According to r2SCAN shifted to the HSE06 gap, Sr6ZnTc2O12 in C2/m has an α<sub>direct</sub> at λ = 589 nm of 38 per μm.
At the r2SCAN+rVV10 shifted to the HSE06 gap level, GaTaBr6 in C2/m shows an α<sub>direct</sub> at λ = 589 nm of 18 per μm.
At the r2SCAN shifted to the HSE06 gap level, the potassium rhodium vanadium sulfide KRhVS<sub>3</sub> in P2<sub>1</sub>/m shows an α<sub>direct</sub> at λ = 589 nm of 39 per μm.
According to r2SCAN shifted to the HSE06 gap+SOC, Rb<sub>2</sub>PtPo<sub>2</sub> in Immm has an α<sub>direct</sub> at λ = 589 nm of 20 per μm.
At the r2SCAN+U+rVV10 shifted to the HSE06 gap level, Rb<sub>2</sub>VI<sub>4</sub>Br<sub>2</sub> in C2/m shows an α<sub>direct</sub> at λ = 589 nm of 9.1 per μm.
At the r2SCAN shifted to the HSE06 gap level, SrAgO2 in C2/m shows an α<sub>direct</sub> at λ = 589 nm of 42 per μm.
According to r2SCAN+U shifted to the HSE06 gap, the manganese vanadium oxide Mn<sub>2</sub>VO<sub>5</sub> in C2/c has an α<sub>direct</sub> at λ = 589 nm of 16 per μm.
At the r2SCAN shifted to the HSE06 gap level, the sodium barium molybdenum nitride NaBaMoN<sub>3</sub> in C2/c shows an α<sub>direct</sub> at λ = 589 nm of 3.2 per μm.
At the r2SCAN+U+rVV10 shifted to the HSE06 gap level, the cesium copper iron chloride CsCuFe<sub>2</sub>Cl<sub>8</sub> in C2/m shows an α<sub>direct</sub> at λ = 589 nm of 20 per μm.
According to r2SCAN shifted to the HSE06 gap, TlReF6 in R-3m has an α<sub>direct</sub> at λ = 589 nm of 9.4 per μm and a limiting efficiency of a 0.5-micrometre-thick solar cell based on the direct absorption spectrum of 5.2 %.
According to r2SCAN shifted to the HSE06 gap, RbRhTeO<sub>6</sub> in P312 has an α<sub>direct</sub> at λ = 589 nm of 8.0 per μm.
According to r2SCAN shifted to the HSE06 gap, SrNbO2N in I4/mcm has an α<sub>direct</sub> at λ = 589 nm of 4.5 per μm.